First-principles data

At the rev-vdW-DF2 level, SiH₃Cl(ads) → SiH₃(ads) + Cl(ads) on Si-terminated tetragonal MoSi₂(112), C₆H₆-precovered at 1.8 nm⁻² (1.65 nm² surface supercell) shows a Si-Cl bond length in the transition state (breaking bond) of 2.34 Å, a ν_imag of the transition state (magnitude, slab frozen) of 174 1/cm, a net adsorbate charge at the transition state from Bader analysis of -0.26 e and a ZPE correction to Ea,fwd of -0.03 eV.